First-principles data

We ran r2SCAN+rVV10 on CS2 in P42/mnm (at 1.5 GPa) (remark: doubtful) and found that its direction-averaged hole mass mh (harmonic mean) is 0.808 m0. When CuAu-type In0.5Ga0.5P (-1.2% biaxial strain in the (001) plane) is calculated with DFT (LDA), the direction-averaged hole mass mh (harmonic mean) is 0.147 m0.